Calculated properties

YMnIrSi2 (I-4m2) was studied in r2SCAN, where its largest local spin moment inside an integration sphere equals 3.23 μB.
GaNiO4Sc (Imma) was studied in r2SCAN+U, where its largest local spin moment inside an integration sphere equals 1.69 μB and its energy by which the best altermagnetic configuration is favored over the best non-altermagnetic one equals -11 meV per magnetic atom.
CaMnO8S2 (C2/m) was studied in r2SCAN+U, where its largest local spin moment inside an integration sphere equals 4.24 μB.
Within r2SCAN+U, CrO6PdSb (P42nm) is found to have a largest local spin moment inside an integration sphere of 2.38 μB and an energy by which the best altermagnetic configuration is favored over the best non-altermagnetic one of -3.9 meV per magnetic atom.
Within r2SCAN+U, CuLiO9P3 (P212121) is found to have a largest local spin moment inside an integration sphere of 0.78 μB, a mean spin-splitting energy over the uppermost 1 eV of the occupied bands of 0.009 eV, an average spin splitting in the lowest 1 eV of unoccupied states of 0.001 eV and an energy by which the best altermagnetic configuration is favored over the best non-altermagnetic one of 0.0 meV per magnetic atom.
GdTeCl (P4/nmm) was studied in r2SCAN+rVV10, where its largest local spin moment inside an integration sphere equals 7.02 μB.
Within r2SCAN+U, CoMgO6Te (P312) is found to have a largest local spin moment inside an integration sphere of 0.94 μB.
Within r2SCAN, Co5Ti4Zn (P4/mmm) is found to have a largest local spin moment inside an integration sphere of 1.44 μB.
Cl8In6Mn (R-3) was studied in r2SCAN+U+rVV10, where its largest local spin moment inside an integration sphere equals 4.47 μB.
Within r2SCAN+U+rVV10, CdI8Mn3 (R-3m) is found to have a largest local spin moment inside an integration sphere of 4.63 μB.
cubic Gd2Ge2O7 was studied in r2SCAN, where its largest local spin moment inside an integration sphere equals 6.80 μB, its mean spin-splitting energy over the uppermost 1 eV of the occupied bands equals 0.041 eV, its average spin splitting in the lowest 1 eV of unoccupied states equals 0.053 eV and its energy by which the best altermagnetic configuration is favored over the best non-altermagnetic one equals 0.0 meV per magnetic atom.
Within r2SCAN, Cd2Na3O6Ru (C2/m) is found to have a largest local spin moment inside an integration sphere of 1.64 μB.